First-principles data

| Formula | Symmetry | Method | Remark | Closed electron pocket share of the Fermi surface area [%] | Contribution of closed hole sheets to the total Fermi surface area [%] |
|---|---|---|---|---|---|
| Pd5AgP | P4/mmm, No. 123 | DFT (r2SCAN) | not checked against measurements | 56 | 44 |